[r2SCAN+U] LuPu2O6 (Immm): mean Bader charge (Lu) = 2.26 e, mean Bader charge (Pu) = 2.57 e, mean Bader charge (O) = -1.23 e